formula	symmetry	measured	functional	shear elastic modulus [GPa]	Young's modulus E [GPa]	Poisson's ratio ν	crystallographic density D_x [g/cc]	B [GPa]	Ranganathan–Ostoja-Starzewski anisotropy index
Y2Pd4Al5	Fmmm, orthorhombic	-	r2SCAN meta-GGA	60.5	154	0.27	6.11	114	0.11
CdSiAsP	I212121, orthorhombic	-	r2SCAN meta-GGA	38.2	98.1	0.28	4.54	75.0	0.73
Mg4NiSn	Immm	-	r2SCAN meta-GGA	16.5	44.7	0.35	3.73	49.4	4.7
CaY3Al8	R3m	-	r2SCAN meta-GGA	60.2	144	0.20	3.55	78.7	0.05
YAlWO6	P-31c, trigonal	-	r2SCAN meta-GGA	80.8	209	0.30	6.22	165	0.70
Ti6Cr7	R-3m, rhombohedral	-	r2SCAN meta-GGA	37.8	104	0.38	6.01	144	1.2
Sc2RuZn3	R-3m, rhombohedral	-	r2SCAN meta-GGA	56.4	146	0.30	6.63	120	0.93
YbCuSb	P63/mmc, hexagonal	-	r2SCAN meta-GGA	38.0	94.8	0.25	8.89	56.8	0.50
MnFe6Al5	Cmmm	-	r2SCAN meta-GGA	58.5	147	0.25	5.77	89.6	6.6
BaSrNi3	P3m1, trigonal	-	r2SCAN+rVV10	14.0	37.2	0.33	5.15	32.5	18
Zn2MnWO6	R3	-	r2SCAN+U	60.9	160	0.32	6.98	145	0.27
Ta3V8Mo	P3m1, trigonal	-	r2SCAN meta-GGA	74.3	200	0.35	9.83	215	0.06
C12H15NO4	P-1	-	r2SCAN+rVV10	5.1	13.3	0.30	1.46	10.7	3.8
Sr3Au4Sn2	C2/m, monoclinic	-	r2SCAN meta-GGA	22.7	60.2	0.32	9.00	54.3	0.42
Nd3Co3Ga	Cmcm, orthorhombic	-	r2SCAN meta-GGA	18.4	50.8	0.38	7.72	69.0	0.61
SrSnO3	R-3, rhombohedral	SrSnO3 (orthorhombic, Pnma): density 6.56 g/cm³ (powder, X-ray density)	r2SCAN meta-GGA	49.8	132	0.32	5.74	120	0.74